Tl₃Cs₂Br₅ in C2/m, #12, Se atom occupying a Br lattice site (Se_{Br}) (next to 2 Tl), substituted fraction x = 1/15 / r2SCAN+D3(BJ) / theoretical largest Eg near the Fermi energy: 1.913 eV / theoretical energy gap between occupied and unoccupied states: 0.719 eV
BiIrSc₂O₈ in Cmmm, #65, neutral Ir-on-Sc antisite (Ir_{Sc}), 24-atom cell, chemical potentials of the pure elements / SevenNet-l3i5 (machine-learned potential) (remark: not the ground state) / energy of formation: 6.94 eV
AuNiPd₂ in P4/mmm, #123, Hg atom occupying an Au lattice site (Hg_{Au}), substituted fraction x = 1/8 / DFT-LDA / density of states within about 0.4 eV of the Fermi energy: 1.234 states/eV per atom / total spin moment ms of the cell: 9.3 Bohr magnetons / largest atomic spin magnetic moment: 0.745 Bohr magnetons
Sr3Al2Sn2 in Immm, (100) surface, 8.9 Å film / PET-OMat-S (machine-learned potential) / surface energy σ: 0.71 J m⁻²
Li₃NaK₈P₄ in Imm2, #44 / DFT (PBEsol) / volume per atom: 27.7 Å3/atom
Al₂PdFe₂B₂ in Cmmm, #65 / r2SCAN meta-GGA / density of states within about 0.4 eV of the Fermi energy: 0.316 states/eV per atom / spin polarisation in the vicinity of the Fermi level: -1.65 % / largest atomic spin magnetic moment: 1.533 Bohr magnetons
MgSc4AgZn2 in R-3m / DFT (PBEsol) / compression modulus: 75 GPa
NiMgO₃ in R3̄, #148 / PET-OMAD-S (machine-learned potential) / volume per atom: 9.3 Å3/atom
Ca5ZnO6 in C2/m, (010) surface, 5.0 Å film / rigid-ion Morse (force field) / surface energy σ: 1.46 J m⁻²
In₇P₄AsSb₂ in Cm, #8 / optPBE-vdW / theoretical energy gap between occupied and unoccupied states: 0.020 eV
PtCa₂Si in R3m, #160, Al atom occupying a Pt lattice site (Al_{Pt}), substituted fraction x = 1/7 / DFT (PBEsol) (remark: doubtful) / substitutional energy: 1.76 eV
Ga₄Ti₂La in I4/mmm, #139, (100)-oriented surface, film thickness 6.8 Å / HSE06 hybrid DFT / density of states within about 0.2 eV of the Fermi energy: 0.877 states/eV per atom
AlAuNb in P6̄m2, #187, (112̄0)-oriented surface, film thickness 13.1 Å / r2SCAN meta-GGA / surface energy σ: 1.76 J m⁻²
Mo2S2SeTe, sheet / HSE06 hybrid DFT (remark: doubtful) / E_vac − E_VBM: 5.42 eV
SrO in P6₃/mmc, #194, (101̄1)-oriented surface, film thickness 11.9 Å / N12-SX / theoretical lowest direct band-gap energy E_dir: 3.180 eV [experiment: bulk SrO (phase not stated): smallest direct gap 5.79 eV (2 K, at X)]
Sr2CuO3 in Immm, P substituting for Cu, 1 in 5 / r2SCAN meta-GGA / substitutional energy: -1.34 eV
MgHfO3 in R-3 / r2SCAN0 / theoretical band gap: 7.96 eV
HfTa4C5 in I4/mmm / PET-OMat-S (machine-learned potential) / compression modulus: 295 GPa
Ga₃In₄Sb₇ in I4̄m2, #119, neutral Ga self-interstitial (Gaᵢ), 28-atom cell, chemical potentials of the pure elements / r2SCAN meta-GGA / energy of formation: 1.93 eV
SrNi2Ge in P63/mmc, Ag substituting for Ni, 1 in 16 / HSE06 hybrid DFT / substitutional energy: 0.80 eV
Hg₆CdTe₇ in R3m, #160, neutral Hg self-interstitial (Hgᵢ), cell size N_atoms = 42 / DFT (PBEsol) / maximum host-atom displacement: 0.341 Å
AgPd₄La₂Sb₃ in C222, #21 / optB88-vdW / density of states within about 0.4 eV of the Fermi energy: 0.445 states/eV per atom
Pt₃Rh in I4/mmm, #139, (100)-oriented surface, film thickness 3.9 Å / HSE12s (remark: doubtful) / density of states within about 0.2 eV of the Fermi energy: 0.686 states/eV per atom
Ga₃In₃Cu₂P₄S₄ in I222, #23 / HSE06 hybrid DFT / theoretical band gap: 1.49 eV